ordered W0.5Mo0.5Si in P-6m2 | SCAN | enthalpy of formation: -0.11 eV/atom
HgLi2SiS3Te in Cm | mBEEF | enthalpy of formation: -0.87 eV/atom
Pd5Ge in C2/m | DFT (r2SCAN) | crystallographic density Dx: 11.21 g/cm³ | average nearest-neighbour interatomic distance: 2.531 Å | unit cell dimension a: 9.028 Å | lattice parameter b: 4.264 Å | lattice parameter c: 5.396 Å | β (conventional cell): 120.4 degrees
PtAuNi2Si2 in P3m1 | DFT (r2SCAN) | cell volume per atom: 14.0 Å³/atom
AlTe in R3m, at 4 GPa | r2SCAN+D3(BJ) | lowest zone-center optical phonon frequency (negative if imaginary): 53.92 cm-1 | average lattice thermal conductivity at 300 K: 12.92 W m⁻¹ K⁻¹ | in-plane (⊥ c) lattice thermal conductivity at 300 K: 16.73 W m⁻¹ K⁻¹ | κl,avg (300 K, no isotope scattering): 14.12 W m⁻¹ K⁻¹
In2CuPd in P4/mmm | DFT-PBEsol | cell volume per atom: 16.8 Å³/atom
CdMg2Te3 in Cmc21 | DFT-PBEsol | cell volume per atom: 33.6 Å³/atom
MoW2Ta2N5 in P3m1, uniaxial strain ∥ [0001]: +0.8% | DFT-PBEsol | avg. transverse strain εT: -0.227 %
AuCN in P6mm | SevenNet-l3i5+D3(BJ) (machine-learned potential) | cell volume per atom: 17.0 Å³/atom
BiKRbCs in F-43m | DFT (r2SCAN) | crystallographic density Dx: 4.340 g/cm³ | average nearest-neighbour interatomic distance: 3.870 Å | unit cell dimension a: 8.938 Å | average of the 8 shortest interatomic distances from the Bi site: 3.870 Å
Al2Sr3O6 in I4/mmm, +1.6% biaxial strain parallel to (001) | hybrid DFT (HSE06) | theoretical min. direct gap: 4.020 eV; vs experiment: unstrained Al2Sr3O6 (Pa-3): band gap 6.3 eV
Cd2Zn4Te5Se in Cm | Stillinger-Weber (force field) | cell volume per atom: 29.1 Å³/atom